Calculated properties

Formula & Space group & System & Functional & Remark & Isotropic ⁷³Ge hyperfine constant [MHz] & ⁷³Ge axial hyperfine parameter b (defined by A∥ = a + 2b) [MHz] \\
\hline
zinc-blende SiGe & F-43m & B on Si's site next to interstitial F, an ordered alloy, charge -1, spin 1/2, about C3v symmetry, nucleus: Ge with 4 Si at 2.39 to 2.40 Å, 3.32 Å from the atom with the most spin, mean of 3 alike & DD-PBE0 on HSE06 geometries & this charge is never the stable one; probably depends on the cell's size; the isotropic part lacks core polarization & -16.2 & 0.22 \\
germanium (Ge) & - & indium-vacancy complex (In_Ge–V_Ge), at the measured lattice, charge -2, spin 1/2, about C2h symmetry, nucleus: Ge with 3 Ge at 2.46 to 2.49 Å and 1 In at 2.83 Å, 3.74 Å from the atom with the most spin, mean of 2 alike & HSE & probably depends on the cell's size; sensitive to the k-mesh; rough, as it's sensitive to the k-mesh; the isotropic part lacks core polarization & 9.46 & 0.16 \\
argutite (germanium dioxide) & - & nitrogen–nitrogen defect pair (N_O–N_O), charge +1, spin 1/2, about C1 symmetry, nucleus: Ge with 4 O at 1.78 to 1.91 Å and 2 N at 1.92 Å, 1.92 Å from the atom with the most spin & HSE & this charge is never the stable one; the isotropic part lacks core polarization & 15.7 & -0.68 \\